DFT results

Compound, System, Functional, Remark, Stable charge state at the a-In₂O₃ VBM [e], Stable charge state with the Fermi level at the conduction band minimum of a-In₂O₃ [e]
indium substituting for hafnium near the interface of amorphous HfO₂ on amorphous In₂O₃, "z = 5.4 Å into a-HfO₂ (z = 0 at interface 1), bonding neighbors: 7 O", r²SCAN, one site in one model; shallow levels aren't counted; includes a wider rearrangement of the stack, 1, -1